First-principles data

Within r²SCAN on r²SCAN+rVV10 geometries, the reaction Nb-O + HF → Nb-F + H-O of one molecule with one Nb-O bond in non-crystalline Nb$_2$O$_5$ (at one 2 Å bond picked as typical, with the attacked Nb bonded to 6 O, and the leaving O to 2 Nb at an angle of 163° to the bond) (remark: barely checked against measurements; a learned potential made the glass; other bonds change too; probably about 0.2 eV too low, to judge by coupled cluster on molecules; the search is unsure in glasses with a metal; the attacked bond doesn't fully break) is found to have a relative TS energy ΔE$_{TS}$ (w.r.t. the gas-phase reactant and guest-free glass) of 0.40 eV.
An In atom (bonded to 5 O; 3.35 Å from the defect) at interstitial H (charge -1; as H on metal; nearest metals Ga at 1.6 Å, In at 2.3 Å, Zn at 2.7 Å, In at 2.8 Å and In at 3.3 Å) in amorphous mixed oxide of indium, gallium and zinc in the atomic proportions 3:2:1 was studied in r2SCAN (remark: such values missed their lab check, which had only other elements; a learned potential made the glass; usually not the lowest form at this charge), where its C_Q (e²qQ/h) of ¹¹⁵In equals 248 MHz and its quadrupolar asymmetry parameter η$_Q$ equals 0.60.
Within optB88-vdW//rev-vdW-DF2, the reaction Hf(N(CH3)2)4(NH)* + H* → Hf(N(CH3)2)3(NH)* + HN(CH3)2* on Hf/N-terminated HfN(100) (remark: this method puts whole depositions too far uphill) is found to have a Δ$_r$E for separately adsorbed species of 0.34 eV.
Within PBEsol ΔSCF on r²SCAN+rVV10 geometries, a surface Ga atom (bonded to 3 As, and to O of the adsorbate; 0.5 Å below the adsorbate-free surface's top heavy atom) beside intact adsorbed H2O2 on bare GaAs(110) (coverage 0.74 per nm²) (remark: its lab check passed, but had no case like this; at best metastable, as a reacted form is lower) is found to have a gallium 2p3/2 core-electron binding energy shift (ΔCEBE) from the same level in the substrate of 0.19 eV.
CdTe (F-43m) with Sb on 6.25% of the Te sites (9.0×10²⁰ cm⁻³) (periodic array of neutral dopants, at the undoped r2SCAN+rVV10 lattice, no spin-orbit coupling) was studied in LAK on r²SCAN geometries (remark: not checked against measurements), where its Fermi level position below the valence band maximum of the undoped host at the same hole concentration with a jellium background equals 0.195 eV.
The reaction O-WCl4* + H2O2 → O-WCl3(OOH)* + HCl (co-reactant's ligand exchange; following O-H* + WCl5 → O-WCl4* + HCl; the grafted W is bonded to one O and one OH of the surface) on hydroxylated (101) surface of α-cristobalite SiO$_2$, 4.9 OH nm⁻², all single silanols (1.63 nm² cell) was studied in rev-vdW-DF2//r²SCAN+rVV10 (remark: not checked against measurements), where its reactant adsorption energy (negative if bound) equals -1.18 eV, its reaction energy from separated reactants to separated products equals -0.13 eV, its E$_{rxn}$ at the most stable site found (separated products vs. separated reactants) equals -0.32 eV, its reaction energy ΔE, separated reactants → adsorbed products (before desorption) equals -0.37 eV and its desorption energy of the gas-phase product equals 0.24 eV.
Within r²SCAN molecular dynamics, the recoil ejection of MoF from the surface of monolayer of MoS$_2$ with S replaced by F at 2.9 per nm² (kick along the outward normal to the group MoF as a whole with ligands that it shared with its neighbours, which has 3 Mo-S, 2 Mo-F and 1 F-Mo bonds to the surface and whose Mo lies 1.51 Å below the highest atom, 1.40 nm² cell at 0 K, one trajectory after a recoil of 11.29 eV, the departing fragment being the kicked atoms with any ligands that hung on them, less any that have broken away) is found to have a decelerating force on the departing fragment at 13.73 fs of 9.92 eV/Å, a decelerating force on the departing fragment at 28.15 fs of 2.60 eV/Å, a decelerating force on the departing fragment at 46.95 fs of 1.22 eV/Å, a decelerating force on the departing fragment at 65.55 fs of 0.90 eV/Å, a decelerating force on the departing fragment at 88.39 fs of 0.17 eV/Å and a decelerating force on the departing fragment at 108.01 fs of 1.42 eV/Å.
An O atom (bonded to 3 Ga at 1.81 to 1.89 Å) in indium gallium oxide (amorphous, 1 In per 5 Ga) (defect-free, quenched sample 3) was studied in r²SCAN with semicore states (remark: such values missed their lab check; a learned potential made the glass), where its ¹⁷O QCC (C_Q) equals 5.78 MHz.
Within harmonic transition-state theory on RPBE//rev-vdW-DF2, the dissociation of adsorbed SiHCl$_3$ into adsorbed SiHCl$_2$ and adsorbed Cl on the Si-terminated (011) surface of PtSi (b < a < c setting) precovered with 15.8 Si per nm² (1.58 nm² cell) (remark: the search may have missed a lower arrangement of the layer; the saddle is mainly another motion than the bond's breaking; the reactant is unbound in this method, so this means little) is found to have a log₁₀ of the forward rate constant k$_f$ (s⁻¹) at 200 °C of 4.1, a log₁₀ of the forward rate constant k$_f$ (s⁻¹) at 300 °C of 5.5 and a log₁₀ of the forward rate constant k$_f$ (s⁻¹) at 400 °C of 6.5.
a Si dangling bond (backed by three Si) near the interface of HfO2 on Si(001) (0.6 Å into the Si from interface 1, the upper (001) face of Si against HfO2, total charge -1, reaction: Si-H + H in a bond of the channel → bare Si + H2) was studied in HSE06 + transition-state theory with a kT/h prefactor (remark: one path at one site in one model; the products have a lower arrangement; this method missed its lab check), where its log10(k$_{rev}$/s⁻¹) with zero-point energy correction at 125 °C equals 4.9 and its log10(k$_{rev}$/s⁻¹) with zero-point energy correction at 400 °C equals 8.4.
An O atom (neighbours Ga at 1.88 Å (which has 5 O), Ga at 1.88 Å (5 O), Ga at 1.93 Å (5 O); 3.79 Å from the defect) at interstitial H (charge -1; as H on metal; nearest metals Ga at 1.6 Å, Ga at 2.1 Å, Ga at 2.5 Å, Ga at 3.0 Å and Ga at 3.7 Å) in gallium zinc oxide (amorphous, 5 Ga per 1 Zn) was studied in r2SCAN (remark: such values missed their lab check; a learned potential made the glass; usually not the lowest form at this charge; includes a lasting rearrangement of the glass), where its ¹⁷O QCC (C_Q) equals 4.42 MHz and its quadrupolar asymmetry parameter η$_Q$ equals 0.36.
Within PBEsol, m-phase ZrO$_2$ (P21/c) containing calcium at 6.25% and niobium at 12.5% of all cations (stress-free, one quasi-random Zr26Nb4Ca2O64 cell) is found to have a mean static dielectric constant at fixed strain of 21.9, a minimum principal value of the static relative permittivity tensor at fixed strain of 17.6, an intermediate principal static κ at fixed strain of 23.0 and a largest principal static relative permittivity ε^S of 25.3.
Within r2SCAN, the recoil ejection of SiCl from the surface of (2×1)-reconstructed Si$_{0.5}$Ge$_{0.5}$(100) surface with one H bonded to each dimer atom and 0.8 HCl per nm² added afterward (kick along the outward normal to the group SiCl as a whole, which has 1 Si-Si and 2 Si-Ge bonds to the surface and whose Si lies 1.93 Å below the highest atom, 1.22 nm² cell at 0 K) (remark: Bader's method divides the host's own bonds unreliably) is found to have a net atomic charge from Bader analysis of the Si atom about to be kicked of 0.80 e, a pre-recoil average Bader net charge of the germanium atoms bonded to it of 0.01 e and a pre-recoil average Bader net charge of the silicon atoms bonded to it of 0.19 e.
interstitial B at the metastable form of the coincidence interface of tetragonal MoSi2(110) with O-terminated α-quartz SiO2(0001) (most stable interstitial site, one solute atom per 1.59 nm², matched at 9:7 surface cells, rotated by 19°, SiO2 strained by 4.4% and 4%) was studied in r2SCAN (remark: not checked against measurements; an idealized interface, with no sites tried inside the SiO2; the partner has distorted; the clean interface may be only metastable; the host has moments that may be an artifact), where its interstitial segregation energy with respect to bulk MoSi$_2$ (negative if segregation is exothermic) equals -2.08 eV.
Within r²SCAN-D4//ωB97X-D3(BJ), the gas-phase dissociation Mg(NHMe)(NEtMe) → Mg(NEtMe) + NHMe (remark: not checked against measurements) is found to have a bond dissociation energy at 0 K of 2.90 eV.
Within r²SCAN+rVV10, a Cl atom (bonded to Zr of the surface; accepting 2 H bonds from O) of reacted SOCl2 (split into OS (on O and Zr), HCl (with H from the slab, on Zr) and Cl (on Zr)) on hydroxylated m-ZrO$_2$($\bar{1}$11) at a bridging OH coverage of 4.5 nm⁻² (coverage 0.75 per nm²) (remark: other products may be lower) is found to have a Cl–Zr(surf) bond length of 2.64 Å, a shortest H···acceptor distance among hydrogen bonds accepted from O of 2.48 Å and a height relative to the topmost heavy atom of the surface before adsorption of 1.0 Å.
Within HSE06, $\mathrm{F_{i}}$–$\mathrm{Vac_{Ga}}$ in alpha-gallium nitride (net spin 1 μB at charge +1 and 2 μB at charge 0) (remark: the spin is unsure; may be a broken-symmetry spin state; the same atoms are lower as another defect; such energies were too low in their lab check) is found to have a vertical transition energy for radiative electron capture, initial charge state +1 of 1.64 eV, a Franck-Condon photoionization energy for electron release from charge 0 of 2.75 eV, a vertical PL energy, valence band hole captured by the defect at q = 0 of 0.46 eV and a vertical valence-band-to-defect transition energy, initial charge +1 of 1.57 eV.
Cleavage through a sheet of Nb on Mo sites in the (100) plane of Mo (Im-3m) (2.52 Nb per nm² or 1 per 4 primitive cells of the plane, neutral cell, cut between atomic planes 1.58 Å apart) was studied in r2SCAN (remark: may be of another magnetic state; r2SCAN probably overstates the clean faces' magnetism), where its energy per unit area to pull the two halves far apart without relaxation equals 7.466 J m⁻².
An O atom (bonded to 4 In; 3.48 Å from the defect) at interstitial H (charge -1; as a hydroxyl; nearest metals In at 2.5 Å, In at 2.7 Å, In at 2.9 Å, In at 2.9 Å and In at 3.1 Å) in amorphous In2O3 was studied in r2SCAN (remark: such values missed their lab check; a learned potential made the glass; the structure isn't a minimum in HSE06; it may ionize in a larger cell; metals trap two of the electrons, and in HSE06 such forms are almost never as stable as charge +1), where its ¹⁷O QCC (C_Q) equals 2.81 MHz and its quadrupolar asymmetry parameter η$_Q$ equals 0.89.
Within transition-state theory on RPBE with PBEsol's prefactor, a single sulfur atom on the (110) face of rhodium (remark: the same calculation in r2SCAN+rVV10 missed its lab check on barriers) is found to have a jump rate per path along the easiest diffusion direction at 25 °C of 1.5e+06 s⁻¹, a jump rate per path along the easiest diffusion direction at 100 °C of 2.5e+07 s⁻¹, a jump rate per path along the easiest diffusion direction at 250 °C of 6e+08 s⁻¹ and a jump rate per path along the easiest diffusion direction at 400 °C of 3.5e+09 s⁻¹.
Within r²SCAN+rVV10, a free-standing (111) film of 6 cation layers cut from cubic (fluorite, Fm-3m) CeO2 (1×2 cell, bare, doped with 1 Zr for Ce per 102 Å² cell, dopants in the second cation layer) (remark: not checked against measurements; the k-mesh can miss a band edge) is found to have an ionisation energy at the face closer to the dopants of 6.58 eV, an ionisation energy of the far face of 6.58 eV, an electron affinity (E$_{vac}$ − E$_C$), near-dopant face of 4.48 eV, an electron affinity of the far surface of 4.48 eV and a calculated bandgap (counting any surface states) of 2.10 eV.
the gas-phase reaction MoOF4 + cyclo[CH2SiH2CH2SiH2] → MoO(CH2SiH2CH2SiH2F)F3 (second reactant: a molecular model of a carbosilane ring of two Si; surface modeled: a low-k organosilicate) was studied in ωB97X-D3(BJ) (remark: the new group bends back onto the metal, which a surface may not allow), where its distance in the product between the formerly bonded Mo and F atoms equals 2.61 Å, its residual Mo···F Mayer bond order in the product after cleavage of that bond equals 0.13 and its product Mayer bond order for the newly created Si–F bond equals 0.93.
Within r2SCAN, F trapped at a vacancy of Ni in Ni2Al3 (P-3m1) (F next to 2 Al, including the vacancy's formation, F taken from F2 gas, removed Ni referred to the pure element) (remark: not checked against measurements) is found to have a solution energy without ZPE correction of -1.53 eV and a zero-point-corrected energy of solution ΔE$_{sol}$ of -1.51 eV.
interfacial Re at coincident Mo(110)/w-AlN(000$\bar{1}$) (N-terminated) (one solute atom per 0.84 nm², matched at 6:5 surface cells, rotated by 19.5°, AlN strained by 1.4% and -0.6%) was studied in r2SCAN (remark: not checked against measurements; an idealized interface, with no sites tried inside the AlN; includes a transfer of charge that parted faces wouldn't have), where its solute segregation energy to the free AlN fracture surface relative to a substitutional site in bulk Mo (negative if bound) equals -0.04 eV.